r2SCAN ΔSCF run on c-Si, Sb_Si–C_Si pair, charge -1, atom: Sb with 3 Si at 2.56 to 2.57 Å and 1 C at 2.94 Å, part of the defect (remark: such values missed their lab check, which had only other elements; one k-point can split like atoms by about 0.3 eV) finished: Sb 3d binding energy minus that of antimony substituting for silicon in charge state +1 = -1.46 eV, initial-state contribution to the Sb 3d core-level shift relative to substitutional Sb on the Si site in charge state +1 = -1.37 eV, core-hole screening contribution to the Sb 3d binding-energy shift with respect to substitutional Sb_Si with charge +1 = -0.09 eV
HSE06 ΔSCF on r2SCAN geometries run on A-La₂O₃, Sb_La, charge 0, atom: Sb with 4 O at 2.05 to 2.14 Å, part of the defect (remark: such values missed their lab check, which had only other elements) finished: Sb 3d binding energy minus that of antimony substituting for lanthanum in charge state +2 = -0.62 eV